Computed values

Q: What does MVS give for the (100) surface of Hf2Nb3C2N3 in C2/m (18.4 Å film)?
A: The near-Fermi-level density of states (DOS, window half-width ≈ 0.2 eV) is 0.385 states/eV per atom.

Task: estimate the hybrid DFT (HSE06) result for the (100) surface of Sc3Pt2Al in Immm (7.1 Å film) (remark: doubtful: it includes the strain energy of another functional's geometry).
Answer: surface energy γ 1.4 J/m2

Task: estimate the DFT (r2SCAN) result for a neutral C interstitial in Y5PdAl4 in P4/mmm (40-atom cell, from the pure elements).
Answer: ΔE_f -0.7 eV

Q: What does PET-OMat-S (machine-learned potential) give for GaAlSe3 in Cc?
A: The B_0 is 27 GPa.

Task: estimate the vdW-DF2 result for Sc8Ir2Cu3AuIn2 in Pm (remark: doubtful: it includes the strain energy of another functional's geometry).
Answer: energy relative to the composition-weighted average of Sc4IrCu2In and Sc4IrAu2In in their R-3m forms 2.109 meV atom⁻¹

Q: What does DFT (PBEsol) give for a film, in (10-11) orientation, of Y4Rh2Au (approximately 12 Å thick, indexed in the ordered unit cell, with Er on the outermost Y sites)?
A: The magnetic moment per atom is 0.2 μB per atom.

Task: estimate the DFT (r2SCAN) result for the neutral hafnium vacancy (V(Hf)) (site 4 of 4) in Hf4Zr2C3N3 in Pmm2 (supercell of 24 atoms).
Answer: average nearest-neighbor outward relaxation at the defect site 0.134 angstrom and largest displacement magnitude among host-lattice atoms 0.159 angstrom

Q: What does DFT (PBEsol) give for ScNbO4 in Cmcm?
A: The mean atomic volume is 14 A^3/atom.